crystal, symmetry, system, method, remark, result
monoclinic ZrO₂, #14, "pair made of a vacant O site and substitutional Ca on the Zr site, charge -1, spin 1/2, on the O site with 3 Zr at a mean 2.09 Å, about C1 symmetry, nucleus: Zr with 7 O at 2.06 to 2.27 Å, 3.4 Å from the atom with the most spin", HSE06, not checked against measurements, quadrupole interaction constant eQV_zz/h for zirconium-91 -26.6 MHz; electric field gradient asymmetry parameter 0.32
monoclinic HfO₂, -, "pair made of substitutional Zr on the Hf site and substitutional Ti on the Hf site, charge +1, spin 1/2, about C1 symmetry, nucleus: Zr with 7 O at 2.03 to 2.24 Å, part of the defect, 2.24 Å from the atom with the most spin", PBEsol on HSE06 geometries, not checked against measurements, quadrupole interaction constant eQV_zz/h for zirconium-91 -30.3 MHz
quartz (SiO₂), #154, "pair made of substitutional Zr on the Si site and substitutional N on the O site, charge +2, spin 1/2, about C1 symmetry, nucleus: Zr with 6 O at 1.87 to 2.89 Å and 1 N at 2.17 Å, part of the defect, 2.17 Å from the atom with the most spin", DD-PBE0 on HSE06 geometries, -, quadrupole interaction constant eQV_zz/h for zirconium-91 26.1 MHz; local spin population from Voronoi analysis 0.003 electrons
wurtzite AlN, #186, "pair made of a vacant N site and substitutional Zr on the Al site, charge +1, spin 1/2, about Cs symmetry, nucleus: Zr with 4 N at 2.04 to 2.79 Å, part of the defect and with the most spin", DD-PBE0 on HSE06 geometries, not checked against measurements, quadrupole interaction constant eQV_zz/h for zirconium-91 -28.4 MHz
O4 Si1 Zr1, #141, "pair made of substitutional P on the Si site and substitutional F on the O site, charge +1, spin 1/2, about Cs symmetry, nucleus: Zr with 7 O at 2.11 to 2.27 Å and 1 F at 2.23 Å, 3.53 Å from the atom with the most spin", r²SCAN on HSE06 geometries, this charge is never the stable one, quadrupole interaction constant eQV_zz/h for zirconium-91 -25.4 MHz; local spin population from Voronoi analysis 0.015 electrons
Hf1 O4 Zr1, #7, "pair made of substitutional Y on the Hf site and substitutional F on the O site, polar orthorhombic phase, Hf and Zr in alternate (001) planes, charge +1, spin 1/2, on the O site with 2 Hf and 1 Zr at a mean 2.11 Å, about C1 symmetry, nucleus: Zr with 7 O at 2.05 to 2.24 Å, 2.17 Å from the atom with the most spin", r²SCAN on HSE06 geometries, "a lower, rearranged state exists", quadrupole interaction constant eQV_zz/h for zirconium-91 31.7 MHz; local spin population from Voronoi analysis -0.018 electrons
alpha-Al2O3, R-3c, "Ca on Al's site next to Zr on Al's site, charge -1, spin 1/2, about C3 symmetry, nucleus: Zr with 6 O at 2.07 to 2.14 Å, part of the defect and with the most spin", DD-PBE0 on HSE06 geometries, not checked against measurements, quadrupole interaction constant eQV_zz/h for zirconium-91 9.42 MHz